Simulation summary

amorphous SiO2 with 4.1 OH per nm², MoO2Cl2 adsorbed on a full inhibitor layer of methanesulfonic acid (bound by MeSO3H + OH* → CH3SO3* + H2O; 3.4 per nm²), less one molecule per cell,, 1.45 nm² cell, gas at 10 Pa by transition-state theory on optB88-vdW//r²SCAN+rVV10 (remark: not checked against measurements; one patch of a glass that a learned potential made; the slab has a lower form; with estimated vibrations) → log10 θ_eq of the intact molecule at 400 °C, neglecting reactions -7.1